Q: What does r²SCAN give for ZrTaVSi6 [P2]?
A: The mean distance from the V site to its 10 nearest neighbours is 2.675 Å.